DFT results

## the B20 CoSi(001) / 7.8 Cl atoms per nm² / B20 CoSi(001) junction, listed from the bottom up, close-packed rows parallel
r2SCAN results
remark: an idealized interface
mean Bader charge of the interlayer's Cl atoms: -0.62 e
shortest Cl-Si contact: 2.31 Å
shortest Cl-Co contact: 2.27 Å

## C11b WSi2(110)/Cl/C11b WSi2(110) junction with 7.1 Cl atoms/nm², listed from the bottom up, close-packed rows parallel
r2SCAN results
remark: an idealized interface
mean Bader charge of the interlayer's Cl atoms: -0.68 e
shortest Cl-Si contact: 2.31 Å
shortest Cl-W contact: 2.52 Å